formula; space group; system; theory; remark; work function φ [eV]
intermetallic Ni2Al3; P-3m1; (01-12) facet, axes: 4.0 × 4.0 × 4.9 Å; optB88-vdW//rev-vdW-DF2; not checked against measurements; 4.84
tungsten silicide WSi2; -; (2 1 -1)-oriented surface, C11b structure, unreconstructed, vicinal to (110), lowest-energy edge termination in PBEsol at midway chemical potentials, whose least coordinated atom is Si with 5 neighbours, stoichiometric; GGA-PBEsol; not checked against measurements; 4.62